Formula & Theory & Remark & Segregation energy from the same defect in bulk Al3Sc (negative if bound) [eV] \\
\hline
diffusion of the pair of substitutional W and a vacancy on Al sites along the Σ3 (112)[1-10] symmetric tilt grain boundary in L12 Al3Sc & r2SCAN meta-GGA & not checked against measurements & -1.35 \\